Simulation summary

Task: estimate the PBE+D3(BJ) result for the neutral sulfur vacancy (site 2 of 4) in TaWMo2S8 in P-6m2 (36-atom supercell).
Answer: mean radial shift ⟨Δr⟩ of the defect's first neighbours (negative if inward) 0.007 Å and max. displacement of host atoms 0.076 Å

Q: What does PBEsol give for the neutral manganese vacancy in InMnO3 in P63/mmc (30-atom supercell) (remark: not the ground state)?
A: The mean radial shift ⟨Δr⟩ of the defect's first neighbours (negative if inward) is 0.285 Å and the max. displacement of host atoms is 0.404 Å.

Task: estimate the PBEsol result for the neutral oxygen vacancy (next to 1 Al and 1 Ta) in Al2TaNbN4O2 in P1 (30-atom supercell).
Answer: mean radial shift ⟨Δr⟩ of the defect's first neighbours (negative if inward) -0.224 Å and max. displacement of host atoms 0.329 Å

Q: What does PBE+D3(BJ) give for a neutral Se vacancy (next to 3 Mo) in WMoSe4 in P-6m2 (24-atom cell)?
A: The mean radial shift ⟨Δr⟩ of the defect's first neighbours (negative if inward) is -0.046 Å and the max. displacement of host atoms is 0.056 Å.